First-principles data

- O adlayer on a monolayer Hf film atop Pt on Pd(111) under an imposed strain of +2.2%: PET-MAD (a learned potential) adsorption energy of atomic oxygen at 1/4 monolayer coverage -6.15 eV, incremental adsorption energy of O from 1/4 to 1/2 ML coverage -5.62 eV, E_ads(O) from 1/2 to 1 ML -5.68 eV, perpendicular O–substrate stretch at θ = 1/4 ML 564 cm^-1
- oxygen adsorbed on a single atomic layer of cadmium on iridium (111) subjected to +7% strain: the mean of r2SCAN and BEEF-vdW adsorption energy of atomic oxygen at 1/4 monolayer coverage -0.922 eV, incremental adsorption energy of O from 1/4 to 1/2 ML coverage -0.32 eV, E_ads(O) from 1/2 to 1 ML 1.28 eV, work function shift at 1/4 ML coverage 1.2 eV, perpendicular O–substrate stretch at θ = 1/4 ML 408 cm^-1, surface–subsurface layer swap energy with adsorbed O 0.25 eV per atom
- oxygen adsorbed on a single atomic layer of ruthenium on rhenium (0001) subjected to +3% strain: PET-MAD (a learned potential) adsorption energy of atomic oxygen at 1/4 monolayer coverage -3.81 eV, incremental adsorption energy of O from 1/4 to 1/2 ML coverage -3.45 eV, E_ads(O) from 1/2 to 1 ML -2.66 eV, perpendicular O–substrate stretch at θ = 1/4 ML 462 cm^-1
- O adsorbed on monolayer Ni on Ru(0001): PET-MAD (a learned potential) adsorption energy of atomic oxygen at 1/4 monolayer coverage -3.72 eV, incremental adsorption energy of O from 1/4 to 1/2 ML coverage -3.24 eV, E_ads(O) from 1/2 to 1 ML -2.07 eV, perpendicular O–substrate stretch at θ = 1/4 ML 406 cm^-1
- O/Ni(111) system at an applied strain of -3%: PET-MAD (a learned potential, free layers: 6, layers: 8) adsorption energy of atomic oxygen at 1/4 monolayer coverage -3.42 eV, incremental adsorption energy of O from 1/4 to 1/2 ML coverage -2.26 eV, E_ads(O) from 1/2 to 1 ML -0.284 eV, perpendicular O–substrate stretch at θ = 1/4 ML 571 cm^-1
- oxygen on a monolayer of Ir on Ir on Os(0001) at +4% strain: PET-MAD (a learned potential) adsorption energy of atomic oxygen at 1/4 monolayer coverage -3.28 eV, incremental adsorption energy of O from 1/4 to 1/2 ML coverage -2.53 eV, E_ads(O) from 1/2 to 1 ML -1.76 eV, perpendicular O–substrate stretch at θ = 1/4 ML 393 cm^-1
- atomic oxygen on an Al monolayer on Ag/Al(111) at a strain of -0.5%: BEEF-vdW (VASP, free layers: 2, k points: 12, layers: 6) adsorption energy of atomic oxygen at 1/4 monolayer coverage -4.17 eV, incremental adsorption energy of O from 1/4 to 1/2 ML coverage -4.54 eV, E_ads(O) from 1/2 to 1 ML -5.04 eV, work function shift at 1/4 ML coverage 0.23 eV, perpendicular O–substrate stretch at θ = 1/4 ML 381 cm^-1
- O adlayer on a monolayer V film atop Ir on Os(0001) under an imposed strain of -4%: PET-MAD (a learned potential) adsorption energy of atomic oxygen at 1/4 monolayer coverage -6.29 eV, incremental adsorption energy of O from 1/4 to 1/2 ML coverage -6.09 eV, E_ads(O) from 1/2 to 1 ML -4.96 eV, perpendicular O–substrate stretch at θ = 1/4 ML 541 cm^-1
- O adsorbed on monolayer Al on Au(111): PET-MAD (a learned potential) adsorption energy of atomic oxygen at 1/4 monolayer coverage -5.49 eV, incremental adsorption energy of O from 1/4 to 1/2 ML coverage -6.22 eV, E_ads(O) from 1/2 to 1 ML -6.84 eV, perpendicular O–substrate stretch at θ = 1/4 ML 390 cm^-1
- oxygen adsorbed on a single atomic layer of palladium on osmium (0001) subjected to -3% strain: r2SCAN (VASP) adsorption energy of atomic oxygen at 1/4 monolayer coverage -1.00 eV, incremental adsorption energy of O from 1/4 to 1/2 ML coverage 0.0972 eV, E_ads(O) from 1/2 to 1 ML 1.34 eV, work function shift at 1/4 ML coverage 1.16 eV, perpendicular O–substrate stretch at θ = 1/4 ML 483 cm^-1
- O/Pb(111) system at an applied strain of +3%: r2SCAN (our DFT code, four layers) adsorption energy of atomic oxygen at 1/4 monolayer coverage -1.50 eV, incremental adsorption energy of O from 1/4 to 1/2 ML coverage -1.56 eV, E_ads(O) from 1/2 to 1 ML -1.56 eV, perpendicular O–substrate stretch at θ = 1/4 ML 245 cm^-1
- oxygen adsorbed on a single atomic layer of lithium on platinum (111) subjected to +9% strain: PET-MAD (a learned potential) adsorption energy of atomic oxygen at 1/4 monolayer coverage -4.20 eV, incremental adsorption energy of O from 1/4 to 1/2 ML coverage -3.67 eV, E_ads(O) from 1/2 to 1 ML -3.23 eV, perpendicular O–substrate stretch at θ = 1/4 ML 380 cm^-1
- O/Co(0001) system at an applied strain of +7%: BEEF-vdW (VASP) adsorption energy of atomic oxygen at 1/4 monolayer coverage -2.82 eV, incremental adsorption energy of O from 1/4 to 1/2 ML coverage -2.10 eV, work function shift at 1/4 ML coverage 0.47 eV, perpendicular O–substrate stretch at θ = 1/4 ML 407 cm^-1
- O/Al(111) system at an applied strain of +4%: r2SCAN (VASP) adsorption energy of atomic oxygen at 1/4 monolayer coverage -4.49 eV, incremental adsorption energy of O from 1/4 to 1/2 ML coverage -5.07 eV, work function shift at 1/4 ML coverage 0.12 eV, perpendicular O–substrate stretch at θ = 1/4 ML 394 cm^-1
- O/Mo(110) system at an applied strain of -4.8%: r2SCAN (VASP) adsorption energy of atomic oxygen at 1/4 monolayer coverage -4.24 eV, incremental adsorption energy of O from 1/4 to 1/2 ML coverage -3.82 eV, E_ads(O) from 1/2 to 1 ML -3.30 eV
- oxygen on a monolayer of Mo on Pd on Pt(111): PET-MAD (a learned potential) adsorption energy of atomic oxygen at 1/4 monolayer coverage -5.39 eV, incremental adsorption energy of O from 1/4 to 1/2 ML coverage -5.33 eV, E_ads(O) from 1/2 to 1 ML -4.64 eV, perpendicular O–substrate stretch at θ = 1/4 ML 476 cm^-1
- O adsorbed on monolayer Mo on Ag(111): the mean of r2SCAN and BEEF-vdW adsorption energy of atomic oxygen at 1/4 monolayer coverage -4.70 eV, incremental adsorption energy of O from 1/4 to 1/2 ML coverage -4.58 eV, E_ads(O) from 1/2 to 1 ML -3.88 eV, work function shift at 1/4 ML coverage -0.53 eV, perpendicular O–substrate stretch at θ = 1/4 ML 427 cm^-1, surface–subsurface layer swap energy with adsorbed O 1.7 eV per atom
- oxygen adsorbed on a Pb bilayer on Ca(111): PET-MAD (a learned potential) adsorption energy of atomic oxygen at 1/4 monolayer coverage -2.87 eV, incremental adsorption energy of O from 1/4 to 1/2 ML coverage -2.48 eV, E_ads(O) from 1/2 to 1 ML -2.07 eV, perpendicular O–substrate stretch at θ = 1/4 ML 225 cm^-1
- O on Ni–Co–Ni(111): the mean of r2SCAN and BEEF-vdW adsorption energy of atomic oxygen at 1/4 monolayer coverage -2.19 eV, incremental adsorption energy of O from 1/4 to 1/2 ML coverage -1.18 eV, E_ads(O) from 1/2 to 1 ML 0.325 eV, work function shift at 1/4 ML coverage 0.99 eV, perpendicular O–substrate stretch at θ = 1/4 ML 498 cm^-1, surface–subsurface layer swap energy with adsorbed O -0.064 eV per atom
- oxygen adsorbed on a single atomic layer of zinc on copper (111) subjected to +2% strain: BEEF-vdW (VASP) adsorption energy of atomic oxygen at 1/4 monolayer coverage -1.84 eV, incremental adsorption energy of O from 1/4 to 1/2 ML coverage -0.907 eV, E_ads(O) from 1/2 to 1 ML 1.33 eV, work function shift at 1/4 ML coverage 1.7 eV, perpendicular O–substrate stretch at θ = 1/4 ML 423 cm^-1
- oxygen on a monolayer of Rh on Pt(111): r2SCAN (our DFT code, four layers) adsorption energy of atomic oxygen at 1/4 monolayer coverage -2.71 eV, incremental adsorption energy of O from 1/4 to 1/2 ML coverage -2.18 eV, E_ads(O) from 1/2 to 1 ML -1.70 eV, perpendicular O–substrate stretch at θ = 1/4 ML 434 cm^-1
- O on 2 ML Ir/Ru(0001) under -4.2% strain: PET-MAD (a learned potential) adsorption energy of atomic oxygen at 1/4 monolayer coverage -2.70 eV, incremental adsorption energy of O from 1/4 to 1/2 ML coverage -2.17 eV, E_ads(O) from 1/2 to 1 ML -0.325 eV, perpendicular O–substrate stretch at θ = 1/4 ML 575 cm^-1
- O/Pd(111) system at an applied strain of -2%: the mean of r2SCAN and BEEF-vdW adsorption energy of atomic oxygen at 1/4 monolayer coverage -1.26 eV, incremental adsorption energy of O from 1/4 to 1/2 ML coverage -0.434 eV, E_ads(O) from 1/2 to 1 ML 0.929 eV, work function shift at 1/4 ML coverage 0.55 eV, perpendicular O–substrate stretch at θ = 1/4 ML 462 cm^-1, surface–subsurface layer swap energy with adsorbed O 0.00 eV per atom
- O adlayer on a monolayer Al film atop Ag on Mg(0001) under an imposed strain of -1.5%: PET-MAD (a learned potential) adsorption energy of atomic oxygen at 1/4 monolayer coverage -5.28 eV, incremental adsorption energy of O from 1/4 to 1/2 ML coverage -5.63 eV, E_ads(O) from 1/2 to 1 ML -6.55 eV, perpendicular O–substrate stretch at θ = 1/4 ML 288 cm^-1